First-principles data

| compound | system | theory | quadrupole coupling eQVzz/h of ⁷⁵As [MHz] | field-gradient asymmetry η | net spin on the atom (in its Voronoi cell) [electrons] | net s spin on the atom (in its PAW sphere) [electrons] | net p spin on the atom (in its PAW sphere) [electrons] |
|---|---|---|---|---|---|---|---|
| gallium arsenide | vacancy–oxygen defect pair (v_Ga–O_As), charge 0, spin 1, about Cs symmetry, nucleus: As with 3 Ga at 2.44 to 2.47 Å, 3.61 Å from the atom with the most spin | hybrid DFT (HSE06) | 77.5 | 0.28 | 0.373 | 0.026 | 0.185 |